{"compound": "URhIn(101̄0)", "space_group": "No. 189", "system": "12.3 Å thick film", "method": "HSE06", "density of states within about 0.2 eV of the Fermi level [states/eV per atom]": 0.533, "spin polarisation near the Fermi level [%]": -0.67, "largest spin moment on one atom [μB]": 2.210}
{"compound": "MoNiB₂", "system": "film, in (001) orientation,, ~13 Å thick, indexed on the ordered crystal's axes, outermost Ni replaced by Ir", "method": "vdW-DF", "density of states within about 0.2 eV of the Fermi level [states/eV per atom]": 0.391}
{"compound": "Mn₃Co₂", "space_group": "No. 12", "method": "PBEsol", "density of states within about 0.2 eV of the Fermi level [states/eV per atom]": 1.454}
{"compound": "NbPt2Pd6", "space_group": "C2/m", "system": "(100) surface, 11.1 Å film", "method": "r2SCAN", "density of states within about 0.2 eV of the Fermi level [states/eV per atom]": 0.853}
{"compound": "Nb₃Ru", "system": "film, in (010) orientation,, roughly 9 Å in thickness, a {110} face of the cubic parent, outermost niobium substituted with tantalum", "method": "r2SCAN", "density of states within about 0.2 eV of the Fermi level [states/eV per atom]": 0.790}
{"compound": "MgIrZn₂(100)", "space_group": "No. 139", "system": "7.6 Å thick film", "method": "PBEsol", "remark": "doubtful", "density of states within about 0.2 eV of the Fermi level [states/eV per atom]": 0.519}
{"compound": "Ca₂Pd₂Ge(010)", "space_group": "No. 15", "system": "11.2 Å thick film", "method": "PBEsol", "density of states within about 0.2 eV of the Fermi level [states/eV per atom]": 0.517}
{"compound": "YPtSn(101̄0)", "space_group": "No. 189", "system": "12.9 Å thick film", "method": "r2SCAN+SOC", "density of states within about 0.2 eV of the Fermi level [states/eV per atom]": 0.473}
{"compound": "Y₅AsSb₄(110)", "space_group": "No. 139", "system": "12.1 Å thick film", "method": "vdW-DF3-opt1", "density of states within about 0.2 eV of the Fermi level [states/eV per atom]": 0.124}
{"compound": "TiPd3", "space_group": "I4/mmm", "method": "r2SCAN", "density of states within about 0.2 eV of the Fermi level [states/eV per atom]": 0.463, "mean Fermi velocity [10⁵ m/s]": 3.884}
{"compound": "EuHg", "space_group": "Pm-3m", "system": "(110) surface, 10.7 Å film", "method": "BEEF-vdW", "remark": "doubtful", "density of states within about 0.2 eV of the Fermi level [states/eV per atom]": 1.016}
{"compound": "PtCoGe", "system": "film, in (010) orientation,, ~9 Å thick, indexed on the ordered crystal's axes, outermost Co replaced by Ir", "method": "HSE06", "density of states within about 0.2 eV of the Fermi level [states/eV per atom]": 0.364}
{"compound": "CoFe", "system": "film, in (110) orientation,, thickness ≈ 8 Å, Pt substituted for the outermost Fe", "method": "PBEsol", "density of states within about 0.2 eV of the Fermi level [states/eV per atom]": 1.112, "spin polarisation near the Fermi level [%]": -67.85, "largest spin moment on one atom [μB]": 2.716}
{"compound": "V3Cu", "space_group": "Cmmm", "method": "rMS-RPBEl", "density of states within about 0.2 eV of the Fermi level [states/eV per atom]": 0.909, "mean Fermi velocity [10⁵ m/s]": 3.321}
{"compound": "SrPd₂InSn", "system": "film, in (100) orientation,, thickness t ≈ 9 Å (ordered-cell indices)", "method": "PBEsol", "density of states within about 0.2 eV of the Fermi level [states/eV per atom]": 0.586}
{"compound": "SrIrCoSi₂(100)", "space_group": "No. 119", "system": "4.0 Å thick film", "method": "r2SCAN", "density of states within about 0.2 eV of the Fermi level [states/eV per atom]": 0.867}
{"compound": "V₂W₇(101̄0)", "space_group": "No. 164", "system": "15.2 Å thick film", "method": "r2SCAN", "density of states within about 0.2 eV of the Fermi level [states/eV per atom]": 0.530}
{"compound": "YMnGe", "system": "film, in (001) orientation,, ~14 Å thick, indexed on the ordered crystal's axes, outermost Y replaced by La", "method": "LDA (VWN)", "density of states within about 0.2 eV of the Fermi level [states/eV per atom]": 0.743, "spin polarisation near the Fermi level [%]": -43.70, "largest spin moment on one atom [μB]": 1.988}
{"compound": "Co₂Cu₅(100)", "space_group": "No. 12", "system": "8.2 Å thick film", "method": "HSE06", "remark": "doubtful: the cells may be in different spin or electronic states, so their differences needn't come from the stated change", "density of states within about 0.2 eV of the Fermi level [states/eV per atom]": 0.298, "spin polarisation near the Fermi level [%]": -12.69, "largest spin moment on one atom [μB]": 2.040}
{"compound": "YSc₂ZrSb₂(100)", "space_group": "No. 107", "system": "6.2 Å thick film", "method": "r2SCAN", "density of states within about 0.2 eV of the Fermi level [states/eV per atom]": 0.999}
{"compound": "Mg₂Pd₃Sb(101̄0)", "space_group": "No. 164", "system": "11.7 Å thick film", "method": "r2SCAN", "density of states within about 0.2 eV of the Fermi level [states/eV per atom]": 0.403}
{"compound": "Co₂Ni", "space_group": "No. 139", "method": "PBEsol", "density of states within about 0.2 eV of the Fermi level [states/eV per atom]": 1.097, "mean Fermi velocity [10⁵ m/s]": 3.130, "spin polarisation near the Fermi level [%]": -72.85, "largest spin moment on one atom [μB]": 1.709}
{"compound": "Ag₂In₅Sn(010)", "space_group": "No. 8", "system": "4.8 Å thick film", "method": "optB88-vdW", "remark": "doubtful", "density of states within about 0.2 eV of the Fermi level [states/eV per atom]": 0.407}
{"compound": "TaW2MoP4", "space_group": "P-6m2", "method": "PBEsol", "density of states within about 0.2 eV of the Fermi level [states/eV per atom]": 0.403, "shear modulus (Hill average) [GPa]": 143.8, "Young's modulus (Hill average) [GPa]": 359.9, "elastic constant C11 [GPa]": 358.3, "elastic constant C12 [GPa]": 137.6, "elastic constant C13 [GPa]": 181.1}
{"compound": "MgLa₂Zn(110)", "space_group": "No. 123", "system": "5.3 Å thick film", "method": "r2SCAN", "density of states within about 0.2 eV of the Fermi level [states/eV per atom]": 0.846}
{"compound": "ZrZn₃(0001)", "space_group": "No. 194", "system": "10.8 Å thick film", "method": "LDA", "density of states within about 0.2 eV of the Fermi level [states/eV per atom]": 0.692}
{"compound": "WSnS₂Te₂", "space_group": "No. 8", "method": "optB88-vdW", "density of states within about 0.2 eV of the Fermi level [states/eV per atom]": 0.359}
{"compound": "GdAu₂Si₂", "space_group": "No. 139", "method": "PBEsol+SOC", "density of states within about 0.2 eV of the Fermi level [states/eV per atom]": 0.416, "largest spin moment on one atom [μB]": 6.698, "largest orbital moment on one atom, in size [μB]": 0.107}
{"compound": "Sr₄RhAg(001)", "space_group": "No. 15", "system": "11.5 Å thick film", "method": "N12", "density of states within about 0.2 eV of the Fermi level [states/eV per atom]": 0.732}
{"compound": "ScRu₂Ga₂(100)", "space_group": "No. 127", "system": "14.1 Å thick film", "method": "r2SCAN", "density of states within about 0.2 eV of the Fermi level [states/eV per atom]": 0.444}
{"compound": "Hf₄Fe(100)", "space_group": "No. 87", "system": "7.7 Å thick film", "method": "PBEsol", "density of states within about 0.2 eV of the Fermi level [states/eV per atom]": 1.266, "largest spin moment on one atom [μB]": 0.000}
{"compound": "Pd₃Te₂", "space_group": "No. 63", "method": "r2SCAN+SOC", "density of states within about 0.2 eV of the Fermi level [states/eV per atom]": 0.585}